First-principles data

1. W(NtBu)2(NMe2)2 adsorbed on α-cristobalite SiO2(101) with 4.9 single silanols per nm², coverage 0.61 per nm², intact: r2SCAN+rVV10 substrate deformation energy E_def,sub 0.30 eV, molecular deformation energy on adsorption 0.18 eV, adsorbate-slab interaction energy, excluding deformation energies -1.57 eV, change in nonlocal dispersion energy on adsorption -0.59 eV
2. SiH3(NMe2) adsorbed on Si(100)-(2×1), with one OH and one H on each dimer, and every OH on the same side of the row, coverage 0.85 per nm², intact: r2SCAN+rVV10 substrate deformation energy E_def,sub 0.14 eV, molecular deformation energy on adsorption 0.12 eV, adsorbate-slab interaction energy, excluding deformation energies -0.88 eV, change in nonlocal dispersion energy on adsorption -0.28 eV